PBEsol predicts that RhZn8(110) surface [No. 139] (11.5 Å thick film) (remark: doubtful) has an electronic density of states near the Fermi level (within about 0.2 eV) of 0.340 states/eV per atom. r2SCAN+rVV10 gives L21 YAg2In an electronic density of states near the Fermi level (within about 0.2 eV) of 0.319 states/eV per atom and a ⟨vF⟩ of 7.718 10⁵ m/s. r2SCAN gives the (10-10) surface of YbNiAl [P-62m] (5.7 Å film) (remark: doubtful) an electronic density of states near the Fermi level (within about 0.2 eV) of 2.169 states/eV per atom. r2SCAN+SOC predicts that Ba3Sr3Ca(0001) surface [No. 176] (3.4 Å thick film) has an electronic density of states near the Fermi level (within about 0.2 eV) of 2.208 states/eV per atom.